Crystal, Case, Theory, Remark, Result
gaseous MnOCl, name: chlorooxomanganese, PBE0-D3(BJ)//ωB97X-D3(BJ), not checked against measurements; a ground state's spin is unsure, AIE (cation rearranges) 9.96 eV
gaseous InI, name: indium monoiodide, PBE0-D3(BJ)//ωB97X-D3(BJ), not checked against measurements; the ion may have a lower form, adiabatic ionization energy (AIE) 8.71 eV
gaseous NH2Br, name: bromoamine, PBE0-D3(BJ)//ωB97X-D3(BJ), not checked against measurements, adiabatic ionization energy (AIE) 9.23 eV; adiabatic electron affinity (anion is a weakly bound complex of fragments) 1.55 eV; VDE of the anion (dissociated into weakly bound fragments) 3.67 eV
gaseous B(NMe2), name: (dimethylamido)boron, PBE0-D3(BJ)//ωB97X-D3(BJ), not checked against measurements, adiabatic ionization energy (AIE) 8.16 eV
gaseous GaMe2I, name: iododimethylgallium, B2GP-PLYP-D3(BJ)//ωB97X-D3(BJ), not checked against measurements, adiabatic ionization energy (AIE) 8.71 eV; adiabatic electron affinity EA_ad 0.60 eV
gaseous InMe(NH2)2, name: diamido(methyl)indium, PBE0-D3(BJ)//ωB97X-D3(BJ), not checked against measurements; a structure keeps a stray imaginary mode, adiabatic ionization energy (AIE) 8.02 eV
gaseous Pt(CO)(PH3), name: carbonyl(phosphine)platinum, ωB97M-V//ωB97X-D3(BJ), not checked against measurements, adiabatic ionization energy (AIE) 7.72 eV
gaseous MnMe(CO)4, name: tetracarbonyl(methyl)manganese, PBE0-D3(BJ)//ωB97X-D3(BJ), not checked against measurements; a ground state's spin is unsure, adiabatic ionization energy (AIE) 7.94 eV